Simulation summary

formula & system & theory & remark & result \\
\hline
CoCl adsorbed on Al/Co-terminated CoAl(110) precovered with 3.3 CH3CH(CH2)CH3 per nm² & 0.91 nm² cell & rev-vdW-DF2 & - & sum of net atomic Bader charges over the adsorbate -0.53 e; change in work function due to adsorption 0.71 eV; largest harmonic frequency of the adsorbed species 394 cm^-1 \\
CH$_{3}$OH adsorbed on I-precovered Mo(110) with 6.2 I atoms per nm² & slab cell with a surface area of 1.12 nm² & rev-vdW-DF2 & - & sum of net atomic Bader charges over the adsorbate -0.05 e; change in work function due to adsorption -0.27 eV; largest harmonic frequency of the adsorbed species 3301 cm^-1 \\
SiH$_{3}$SiHSiH$_{3}$ on Co/Si-terminated CoSi(100) with 8.5 preadsorbed Cl atoms/nm² & slab cell with a surface area of 1.17 nm² & rev-vdW-DF2 & the surface itself rearranges; the layer rearranges into a higher form than its reference, and a lower one may exist & sum of net atomic Bader charges over the adsorbate 0.31 e; change in work function due to adsorption -0.28 eV; largest harmonic frequency of the adsorbed species 2191 cm^-1 \\
Rh(hfac)(CO)2 adsorbed on Rh(211) precovered with 11.2 B per nm² & 1.78 nm² cell, hfac: hexafluoroacetylacetonate & rev-vdW-DF2 & - & sum of net atomic Bader charges over the adsorbate -0.83 e; change in work function due to adsorption 0.39 eV; largest harmonic frequency of the adsorbed species 2999 cm^-1 \\
adsorbed Al(CH$_{3}$)$_{2}$Cl on IrAl(110) (mixed Al/Ir termination, 15.6 Ir/nm² preadsorbed) & slab cell with a surface area of 1.02 nm² & rev-vdW-DF2 & a bond is so stretched that an adsorbate may be little more than its pieces; an adsorbed state may be short-lived; it may split as it lands & sum of net atomic Bader charges over the adsorbate 0.70 e; change in work function due to adsorption -0.59 eV; largest harmonic frequency of the adsorbed species 3021 cm^-1 \\
octafluorocyclobutane adsorbed on hydroxylated monoclinic HfO2(001), with 7.6 bridging OH per nm² & undissociated, 0.95 molecules/nm² & r2SCAN+rVV10 & - & adsorbate charge state from Bader charge analysis (net charge, electron gain negative) -0.03 e; adsorbate-induced shift of the vacuum level -0.12 eV \\
TiI4 adsorbate on gamma-TiAl(110) (Al termination) precovered with I at 6.6 nm⁻² & 1.37 nm² of surface per periodic cell & rev-vdW-DF2 & the surface itself rearranges; may include a further rebuilding of the surface & sum of net atomic Bader charges over the adsorbate -0.02 e; change in work function due to adsorption -0.02 eV; largest harmonic frequency of the adsorbed species 319 cm^-1 \\
adsorbed HBr on Si-terminated Mo$_{3}$Si(110) carrying 7.4 pre-adsorbed Br per nm² & slab cell with a surface area of 1.35 nm² & rev-vdW-DF2 & - & sum of net atomic Bader charges over the adsorbate -0.02 e; change in work function due to adsorption 0.17 eV; largest harmonic frequency of the adsorbed species 2286 cm^-1 \\
atomic H on N(CH$_{3}$)$_{2}$-precovered (4.3 nm⁻²) Al/Ni-terminated NiAl(110) & slab cell with a surface area of 0.94 nm² & rev-vdW-DF2 & - & sum of net atomic Bader charges over the adsorbate -0.43 e; change in work function due to adsorption 0.00 eV; largest harmonic frequency of the adsorbed species 1185 cm^-1 \\
SF$_{6}$ adsorbed on bare wurtzite-phase ZnO(10$\bar{1}$0) & undissociated, 0.75 molecules/nm² & r2SCAN+rVV10 & - & adsorbate charge state from Bader charge analysis (net charge, electron gain negative) -0.03 e; adsorbate-induced shift of the vacuum level -0.24 eV \\
AlClI adsorbed on Al/Cu-terminated θ-CuAl2(101) & - & rev-vdW-DF2 & - & sum of net atomic Bader charges over the adsorbate 0.04 e; work function change upon adsorption at one adsorbate per 1.41 nm² 0.29 eV; largest harmonic frequency of the adsorbed species 504 cm^-1 \\
atomic Si adsorbed on Si-terminated C54-TiSi2(111) precovered with 8.8 Si per nm² & slab cell with a surface area of 1.82 nm² & rev-vdW-DF2 & the search may have missed a lower arrangement of the layer & sum of net atomic Bader charges over the adsorbate 0.02 e; change in work function due to adsorption -0.04 eV; largest harmonic frequency of the adsorbed species 254 cm^-1 \\